First-principles data

PBE gives Zr3Fe3C (Fd-3m) a volume of 15.1 Å³/atom.
r²SCAN gives B1 AgBr (external pressure of 4 GPa) a melting point of 769.1 K. As measured, AgBr (bromargyrite, Fm-3m) at ambient pressure has a melting point of 430 °C, or 703 K.
PET-MAD-S 1.6 (machine-learned potential) gives Na2Hf3Cl8 (R3m) a lowest optical phonon at the zone centre (negative if imaginary) of 84.07 cm⁻¹.
PBEsol predicts that an atomically thin sheet of NbSSe (in-plane strain: +0.5%, biaxial) has a density of states within about 0.2 eV of the Fermi level of 0.899 states/eV per atom, an energy relative to the unstrained cell of 0.465 meV/atom and a mean in-plane stress, positive in tension of 0.691 N/m.
PBE0@PBE predicts that HfSSe (P3m1) has a calculated band gap of 2.00 eV.
PBE+D3(BJ) gives InSb (Pmmn) (-0.75% uniaxial deformation along [100]) a density of states within about 0.2 eV of the Fermi level of 0.419 states/eV per atom and a mean Fermi velocity of 10.29 10⁵ m/s.
LAK gives an atomically thin sheet of ZrTiS6 (in-plane strain: +4.5%, biaxial) (remark: doubtful) an ionization energy of 6.30 eV.
PBEsol gives an atomically thin sheet of VSe2 (using the NbSe2 cell parameters) a mean distance to the nearest neighbour of 2.515 Å, a height between the outermost atoms of 3.118 Å and a mean distance from the V site to its 6 nearest neighbours of 2.515 Å.
PET-OMAD-S+D3(BJ) (machine-learned potential) gives In2Ga3P3As2 (Cm) ((100) plane strained biaxially by -0.75%) an energy relative to the unstrained cell of 1.115 meV/atom and a mean in-plane stress, positive in tension of -1.040 GPa.
PBE predicts that diamond-cubic Ge (Fd-3m) (remark: without LO-TO splitting) has a highest zone-center phonon frequency of 273 cm-1. In the lab, it shows a highest zone-centre phonon of 300.7 cm⁻¹ (diamond, single crystal, 298 K, Raman scattering).
vdW-DF-cx predicts that CrBC (R-3m) has a formation energy of 0.28 eV/atom.
PBE+D3(BJ) predicts that CdZnH2F2 (Cmmm) has a mean electron effective mass of 0.34 m_e.
PBEsol gives Ca5CdO6 (Cm) a lattice constant a of 11.66 Å, a lattice constant b of 3.944 Å, a lattice constant c of 8.286 Å, a density of 3.562 g/cm³, a mean distance to the nearest neighbour of 2.265 Å and a β of the conventional cell of 90.93 °.
PET-OMAD-S (machine-learned potential) gives Si2C (P-3m1) a formation energy of 1.02 eV/atom.
PET-OMAD-S (machine-learned potential) predicts that Au2In (P63/mmc) (remark: without LO-TO splitting) has a highest zone-center phonon frequency of 149 cm-1.
PBE predicts that Ni4N (P-43m) ((001) plane strained biaxially by +2%) has a calculated band gap of 0.00 eV.
PBEsol predicts that an atomically thin sheet of WReS4 (in-plane strain: +0.5%, biaxial) has a density of states within about 0.2 eV of the Fermi level of 0.487 states/eV per atom, an energy relative to the unstrained cell of 0.434 meV/atom and a mean in-plane stress, positive in tension of 0.601 N/m.
PBE predicts that RhCo (R-3m) (+3% biaxial strain in the (0001) plane) has a volume of 13.4 Å³/atom.
PBEsol gives In2AlNAs2 (P3m1) a density of states within about 0.2 eV of the Fermi level of 0.107 states/eV per atom.
PET-OMat-S (machine-learned potential) gives Ge3Hf3N8 (P-6) ((0001) plane strained biaxially by +2%) a volume of 15.3 Å³/atom.
GW (G₀W₀@PBE) gives BeZnSe2 (P3m1) a calculated smallest direct gap of 3.314 eV.
r²SCAN gives rammelsbergite (NiAs2) a longest distance from As to its first shell of neighbours of 2.457 Å.
r²SCAN gives NaMgGaO3 (C2/c) a mean electron effective mass of 0.35 m_e.
GFN1-xTB (tight binding) gives ZrTi5N6 (C2/m) (-3% biaxial strain in the (001) plane) a volume of 8.9 Å³/atom.
PBEsol gives beta′-AgMg an elastic constant C44 of 62.36 GPa. When it is measured, the C44 is 48 GPa (B2, single crystal, 298 K).
PBE gives an atomically thin sheet of WReTe4 a mean distance to the nearest neighbour of 2.705 Å, a height between the outermost atoms of 4.048 Å, a lattice constant a of 3.409 Å, a lattice constant b of 6.270 Å and a mean distance from the Re site to its 6 nearest neighbours of 2.723 Å.
LDA predicts that Ti3VO8 (Cm) (-1% biaxial strain in the (001) plane) has a largest spin moment on one atom of 0.956 μB.
PBE gives Ti2NiAl3 (P6_3/mmc) a largest spin moment on one atom of 0.000 μB.
PBE predicts that IrCo2NiAl4 (Pmmm) ((001) plane strained biaxially by -0.75%) has a net magnetic moment of 0.08 μB/atom.
GFN1-xTB (tight binding) predicts that AlB7N4P4 (Pmm2) has a lowest optical phonon at the zone centre (negative if imaginary) of -261.6 cm⁻¹.
PET-OMat-S (machine-learned potential) predicts that TiCoSi (P-62m) (+1% uniaxial deformation along [1-100]) has an energy relative to the unstrained cell of 0.808 meV/atom and a uniaxial stress, positive in tension of 2.045 GPa.
r²SCAN predicts that NaCuAs (P6_3/mmc) has a density of 4.438 g/cm³, a mean distance to the nearest neighbour of 2.601 Å, a lattice constant a of 4.010 Å, a lattice constant c of 8.679 Å and a mean distance from the Cu site to its 3 nearest neighbours of 2.315 Å.